Calculated properties

magnesium-doped wurtzite ZnO (50% of cation sites), (0001) film at +1% biaxial strain, one quasi-random Zn24Mg24O48 cell
functional: r²SCAN+rVV10
mean Z* of Zn normal to the c axis: 1.99 e
average cc component of the Born effective charge tensor of Zn: 2.02 e
mean Z* of Mg normal to the c axis: 1.87 e
average cc component of the Born effective charge tensor of Mg: 1.97 e
mean Z* of O normal to the c axis: -1.93 e
average cc component of the Born effective charge tensor of O: -1.99 e

tetragonal (P42/nmc) phase of Hf0.5Zr0.5O2 doped with Zn on 6.25% of cation sites, with 3.12% of the O sites vacant for charge compensation, stress-free, one quasi-random Hf15Zr15Zn2O62 cell
functional: r²SCAN+rVV10
mean BEC of Zn: 2.41 e
mean BEC of Hf: 5.22 e
mean BEC of Zr: 5.33 e
mean BEC of O: -2.63 e

tetragonal (P42/nmc) ZrO2 with Zn on 3.12% of the cation sites and compensating vacancies on 1.56% of the O sites, clamped to the polar phase's (111) plane at -2% biaxial strain, in its own lowest orientation, one quasi-random Zr31ZnO63 cell
functional: r²SCAN+rVV10
mean BEC of Zn: 2.37 e
mean BEC of Zr: 5.40 e
mean BEC of O: -2.70 e

wz-ZnO:Li,B with 8.33% Li and 8.33% B as percentages of all cation sites, stress-free, one quasi-random Zn40Li4B4O48 cell
functional: r²SCAN+rVV10
mean Z* of Zn normal to the c axis: 2.05 e
average cc component of the Born effective charge tensor of Zn: 2.12 e
mean Z* of Li normal to the c axis: 1.02 e
average cc component of the Born effective charge tensor of Li: 1.06 e
mean Z* of B normal to the c axis: 2.18 e
average cc component of the Born effective charge tensor of B: 2.69 e

magnesium-doped wurtzite ZnO (33.3% of cation sites), (0001) film at +1% biaxial strain, one quasi-random Zn32Mg16O48 cell
functional: r²SCAN+rVV10
mean Z* of Zn normal to the c axis: 2.03 e
average cc component of the Born effective charge tensor of Zn: 2.06 e
mean Z* of Mg normal to the c axis: 1.89 e
average cc component of the Born effective charge tensor of Mg: 1.98 e
mean Z* of O normal to the c axis: -1.98 e
average cc component of the Born effective charge tensor of O: -2.03 e

tetragonal (P42/nmc) Hf0.5Zr0.5O2 with Zn on 3.12% of the cation sites and compensating vacancies on 1.56% of the O sites, clamped to the polar phase's (001) plane at +2% biaxial strain, in its own lowest orientation, one quasi-random Zr16Hf15ZnO63 cell
functional: r²SCAN+rVV10
remark: the tetragonal cell is distorted, and is tetragonal only on average
mean BEC of Zn: 2.24 e
mean BEC of Hf: 5.23 e
mean BEC of Zr: 5.32 e
mean BEC of O: -2.63 e

polar Pca2₁ phase of ZrO2 with 3.12 cat.% Zn and compensating vacancies on 1.56% of O sites, stress-free, one quasi-random Zr31ZnO63 cell
functional: r²SCAN+rVV10
mean BEC of Zn: 2.42 e
mean BEC of Zr: 5.35 e
mean BEC of O: -2.67 e

calcium-doped wurtzite ZnO (8.33% of cation sites), stress-free, one quasi-random Zn44Ca4O48 cell
functional: r²SCAN+rVV10
mean Z* of Zn normal to the c axis: 2.07 e
average cc component of the Born effective charge tensor of Zn: 2.11 e
mean Z* of Ca normal to the c axis: 2.28 e
average cc component of the Born effective charge tensor of Ca: 2.36 e
mean Z* of O normal to the c axis: -2.09 e
average cc component of the Born effective charge tensor of O: -2.13 e

scandium-doped wurtzite ZnO (4.17% of the cation sites) with 2.08% compensating cation vacancies, stress-free, one quasi-random Zn45Sc2O48 cell
functional: r²SCAN+rVV10
mean Z* of Zn normal to the c axis: 2.08 e
average cc component of the Born effective charge tensor of Zn: 2.12 e
mean Z* of Sc normal to the c axis: 3.26 e
average cc component of the Born effective charge tensor of Sc: 3.49 e
mean Z* of O normal to the c axis: -2.09 e
average cc component of the Born effective charge tensor of O: -2.13 e

wz-ZnO:Na,Al with 8.33% Na and 8.33% Al as percentages of all cation sites, stress-free, one quasi-random Zn40Na4Al4O48 cell
functional: r²SCAN+rVV10
mean Z* of Zn normal to the c axis: 2.06 e
average cc component of the Born effective charge tensor of Zn: 2.09 e
mean Z* of Na normal to the c axis: 1.00 e
average cc component of the Born effective charge tensor of Na: 1.04 e
mean Z* of Al normal to the c axis: 2.70 e
average cc component of the Born effective charge tensor of Al: 2.73 e

wurtzite ZnO with Ca on 25% of the cation sites, (0001) film at 0% biaxial strain, one quasi-random Zn36Ca12O48 cell
functional: r²SCAN+rVV10
mean Z* of Zn normal to the c axis: 2.05 e
average cc component of the Born effective charge tensor of Zn: 2.05 e
mean Z* of Ca normal to the c axis: 2.25 e
average cc component of the Born effective charge tensor of Ca: 2.35 e
mean Z* of O normal to the c axis: -2.10 e
average cc component of the Born effective charge tensor of O: -2.13 e

beryllium-doped wurtzite ZnO (4.17% of cation sites), stress-free, one quasi-random Zn46Be2O48 cell
functional: r²SCAN+rVV10
mean Z* of Zn normal to the c axis: 2.08 e
average cc component of the Born effective charge tensor of Zn: 2.13 e
mean Z* of Be normal to the c axis: 1.97 e
average cc component of the Born effective charge tensor of Be: 1.99 e
mean Z* of O normal to the c axis: -2.07 e
average cc component of the Born effective charge tensor of O: -2.13 e

wz-ZnO:Li,Ga with 25% Li and 25% Ga as percentages of all cation sites, stress-free, one quasi-random Zn24Li12Ga12O48 cell
functional: r²SCAN+rVV10
mean Z* of Zn normal to the c axis: 2.02 e
average cc component of the Born effective charge tensor of Zn: 2.08 e
mean Z* of Li normal to the c axis: 1.03 e
average cc component of the Born effective charge tensor of Li: 1.05 e
mean Z* of Ga normal to the c axis: 2.72 e
average cc component of the Born effective charge tensor of Ga: 2.81 e

hexagonal wurtzite ZnO, (0001) film at +3% biaxial strain
functional: r²SCAN+rVV10
mean Z* of Zn normal to the c axis: 2.13 e
average cc component of the Born effective charge tensor of Zn: 2.13 e
mean Z* of O normal to the c axis: -2.13 e
average cc component of the Born effective charge tensor of O: -2.13 e

wz-Zn0.67Mg0.33O alloyed with Se at an anion fraction of 2.08%, stress-free, one quasi-random Zn32Mg16O47Se cell
functional: r²SCAN+rVV10
mean Z* of Zn normal to the c axis: 2.02 e
average cc component of the Born effective charge tensor of Zn: 2.06 e
mean Z* of Mg normal to the c axis: 1.90 e
average cc component of the Born effective charge tensor of Mg: 2.01 e
mean Z* of O normal to the c axis: -1.99 e
average cc component of the Born effective charge tensor of O: -2.05 e

wurtzite ZnO with 8.33% Li on the cation sublattice compensated by V_O on 4.17% of O sites, stress-free, one quasi-random Zn44Li4O46 cell
functional: r²SCAN+rVV10
mean Z* of Zn normal to the c axis: 2.01 e
average cc component of the Born effective charge tensor of Zn: 2.14 e
mean Z* of Li normal to the c axis: 1.05 e
average cc component of the Born effective charge tensor of Li: 0.94 e
mean Z* of O normal to the c axis: -2.01 e
average cc component of the Born effective charge tensor of O: -2.12 e